[harmonic transition-state theory on rev-vdW-DF2] *CCHCHCHCCC + *O → *CCCHCHCCC + *OH on Mo(110) (remark: this method missed its lab check on barriers; the barrier may be far too high, as the path may not begin at the reactant's lowest pose): log10 of the site-normalized forward rate constant in s⁻¹ at unit coverages, 200 °C = -5.3, log10 of the site-normalized forward rate constant in s⁻¹ at unit coverages, 300 °C = -2.0, log10 of the site-normalized forward rate constant in s⁻¹ at unit coverages, 400 °C = 0.2, common logarithm of the rate constant of the back reaction in s⁻¹ per site, at 300 °C and unit coverages = 3.2
[LAK on r2SCAN geometries] low-density a-InGaZnO4 model with ρ = 4.75 g·cm⁻³, In atom (bonded to 5 O at 2.10 to 2.18 Å), defect-free, quenched sample 6 (remark: such values missed their lab check, which had only other elements; a learned potential made the glass): ¹¹⁵In NMR quadrupolar coupling parameter C_Q = 240 MHz
[ωB97M-V//PBE0-D3(BJ)] gaseous CdMe: spin multiplicity of the lowest-energy spin state = 2
[r²SCAN] amorphous indium gallium zinc oxide with an atomic ratio of In:Ga:Zn = 3:1:1, O atom (bonded to 3 In and 1 Zn at 2.00 to 2.45 Å), defect-free, quenched sample 1 (remark: such values missed their lab check; a learned potential made the glass): oxygen-17 quadrupolar coupling C_Q = 2.38 MHz, η (EFG) = 0.70
[GGA-PBEsol] perovskite SrTiO3 with 2 La for Sr and 2 Al for Ti in 8 formula units, one quasi-random cell, stress-free, space group Cm (remark: not checked against measurements): lowest zone-center optical phonon frequency of the 40-atom cell without LO-TO splitting = 64 cm⁻¹, highest Γ-point optical phonon frequency (40-atom cell, without LO-TO splitting) = 808 cm⁻¹
[HSE06-D3//r2SCAN+rVV10] tBuOH adsorbed on a free monolayer of MoS2, coverage 0.72 per nm², intact (remark: not checked against measurements): adsorption energy (negative if bound) = -0.43 eV
[transition-state theory on r2SCAN+rVV10] bare ruthenium(0001), reaction RuCp2 → C10H9Ru* + H* (by C-H scission; RuCp2 = bis(cyclopentadienyl)ruthenium) at a full inhibitor layer of trimethoxy(propyl)silane (bound by Si(nPr)(OMe)3 → SiC6H15O3* + ½ H2; 1.9 per nm²), 1.57 nm² cell, gas at 10 Pa (remark: not checked against measurements; the inhibitors move aside, over an unknown barrier; with estimated vibrations): Arrhenius activation energy of the reaction from the adsorbed state at 250 °C = 0.75 eV, log₁₀ of the Arrhenius prefactor for the surface reaction starting from the adsorbed state, in s⁻¹, at 250 °C = 12.1, log10[k(250 °C)/s⁻¹] for the adsorbed precursor state reacting = 4.8, common logarithm of the rate coefficient for the reverse process (per second) at 250 °C = 6.8, log10 of the reactive sticking probability at 250 °C = -5.5
[CCSD(T)//ωB97X-D3(BJ)] gas-phase dissociative ionization e⁻ + MgHEt → MgH⁺ + C2H5 + 2 e⁻ (remark: not checked against measurements): minimum energy thermochemically required for the reaction at 0 K = 9.36 eV
[rev-vdW-DF2//r2SCAN+rVV10] clean (001) surface of C54-TiSi2, reaction Ru(dmpd)2 → C14H21Ru* + H* (by C-H scission; Ru(dmpd)2 = bis(2,4-dimethylpentadienyl)ruthenium), 1.57 nm² cell (remark: r2SCAN+rVV10 missed its lab check on barriers; a higher saddle may lie on the way; other bonds change too; the slab has a lower form): transition-state energy relative to the separated reactants = -2.35 eV
[r2SCAN on HSE06 geometries] β-Si3N4 in P63/m, As on Si's site, charge 0, spin 1/2, about Cs symmetry, nucleus: Si with 4 N at 1.72 to 1.74 Å, 5.87 Å from the atom with the most spin, mean of 2 alike (remark: this charge is never the stable one; the isotropic part lacks core polarization): isotropic ²⁹Si hyperfine parameter A_iso = -11.7 MHz, ²⁹Si anisotropic HFCC A_aniso (A∥ = A_iso + 2A_aniso) = -0.71 MHz
[HSE06 on r2SCAN+rVV10 geometries] anion-doped polar o-HfO2 with 3.12% of the anion sites occupied by N and 1.56% of the O sites vacant as charge compensation, stress-free, Hf32O61N2 cell, uniform polarization reversal with oxygen crossing the cation planes, through Pbcm: calculated band gap (at the transition state) = 4.2 eV
[HSE] diamond cubic silicon in Fd-3m, nearest-neighbor B(Si)–N(Si) pair, charge -1, spin 1/2, about C3v symmetry, nucleus: Si with 1 B at 2.01 Å and 3 Si at 2.36 to 2.38 Å, 2.01 Å from the atom with the most spin, mean of 3 alike (remark: sensitive to the k-mesh; the isotropic part lacks core polarization): isotropic ²⁹Si hyperfine parameter A_iso = 28.1 MHz, ²⁹Si anisotropic HFCC A_aniso (A∥ = A_iso + 2A_aniso) = 0.62 MHz
[r2SCAN+rVV10] amorphous Al2O3 with 7.2 OH per nm², surface Al atom (bonded to 4 O; 3.4 Å below the adsorbate-free surface's top heavy atom) beside intact adsorbed MoF6, coverage 0.90 per nm² (remark: one small patch, and a learned potential made the glass; the surface is metastable, as it has a lower form; includes a rearrangement of the slab; at best metastable, as a reacted form is lower; a bond of the surface opens): shortest Al–O bond length = 1.72 Å, longest Al–O bond = 1.88 Å
[PBE0-D3(BJ)//ωB97X-D3(BJ)] dissociation of gaseous BF(NH2) into BF and NH2 (remark: not checked against measurements): BDE at 0 K = 3.62 eV
[HSE06 at r2SCAN's lattice] 4H-SiC in P63mc, Sc on Si's site next to interstitial C, 4H polytype, charge -2, Cs symmetry, local vibrational mode: the 3rd highest of 3, in a phonon gap (remark: its lab check passed, but had no case like this): harmonic wavenumber = 660 cm⁻¹
[rev-vdW-DF2] Rh(cyclo[CCHCHCHCH])(C2H4)2 adsorbed on Rh(111): net Bader charge of the adsorbate = -0.08 e, ΔΦ (after minus before adsorption) at one adsorbate per 1.57 nm² = -1.00 eV, ω_max of the adsorbate (harmonic) = 3119 cm⁻¹